InGaZnO4 in a low-density amorphous state at 5.24 g/cm³, O atom (bonded to 1 In and 2 Ga at 1.84 to 2.11 Å) (the higher in coupling of 2 such), melt-quench model no. 1, without defects by LAK on r²SCAN geometries (remark: such values missed their lab check; a learned potential made the glass) -> nuclear quadrupole coupling constant C_Q of ¹⁷O 4.76 MHz